Simulation summary

According to DFT (PBEsol), Na₂N₂F (C2/m, No. 12) has a formation energy of -1.11 eV per atom.
According to r2SCAN meta-GGA, Ga₂SeSTe (Cc, No. 9) ([010], [001] shear strain component = +4.5%) has a hole eff. mass (directional harmonic avg.) of 0.519 mₑ, an optical transition energy (median) of 5.374 eV, an energy difference ΔE with respect to the unstrained lattice of 4.106 meV/atom and a shear stress σs of 1.043 GPa.